Compound  Symmetry  Case  observed  Method  Remark  Result
tetragonal NiCuCa2N2 (1 1 2)  P4_2/mnm  -  -  PBEsol  -  work function φ 3.42 eV
WRe3C4  P-6m2  -  -  r²SCAN  -  volume 10.1 Å^3/atom
tetragonal Ca2Si  P4/nmm  -  Ca2Si (Pnma): band gap = 0.9 eV (298 K)  HSE06  -  calculated band gap 0.51 eV
Bi4Fe2O9  C2  (11-1) surface  -  r2SCAN+rVV10  may be polar  surface formation energy 0.57 J m-2